Computed values

* α-gallium nitride, S<sub>N</sub>-Fe<sub>Ga</sub> pair, charge 0, Cs symmetry, local vibrational mode: the highest of 3, mainly a stretch of Ga-S, in a phonon gap: r2SCAN (remark: its lab check passed, but had no case like this) harmonic vibrational wavenumber 417 1/cm, harmonic frequency with ³⁴S substituted for the defect's ³²S 408 1/cm
* AlH(CH<sub>3</sub>)<sub>2</sub>···PH<sub>3</sub> precursor complex on the gas-phase protolysis pathway to Al(CH<sub>3</sub>)<sub>2</sub>(PH<sub>2</sub>) + H<sub>2</sub>, singlet: ωB97M-V//ωB97X-D3(BJ) (remark: not checked against measurements) relative enthalpy at 298 K (vs. separated reactants) -42.0 kJ/mol
* Ga-Zn-O in the amorphous phase (Ga:Zn at. ratio 1:5), O atom (bonded to 5 Zn; to 4 Zn without the defect; 4.00 Å from the defect) at an O vacancy holding one H (charge -1; as H on metal; the missing O was bonded to 4 Zn; nearest metals Zn at 1.9 Å, Zn at 2.0 Å, Zn at 2.1 Å, Zn at 2.2 Å and Zn at 3.4 Å): r2SCAN (remark: such values missed their lab check; a learned potential made the glass; it may ionize in a larger cell; metals trap two of the electrons, and in HSE06 such forms are almost never as stable as charge +1) ¹⁷O quadrupole coupling C_Q (eQV_zz/h) -3.26 MHz, asymmetry parameter of the nuclear quadrupole interaction 0.16
* polar orthorhombic (Pca21) HfO<sub>2</sub> with Sc on 6.25% of the cation sites and compensating vacancies on 1.56% of the O sites, (111) film at 0% biaxial strain, one quasi-random Hf30Sc2O63 cell, uniform polarization reversal through the tetragonal structure: r²SCAN+rVV10 (remark: this method missed its lab check; real films switch at far lower fields) ideal coercive field from the steepest point of the switching energy profile, forward 16.3 MV/cm, intrinsic switching field from the maximum slope of the energy path, backward 15.5 MV/cm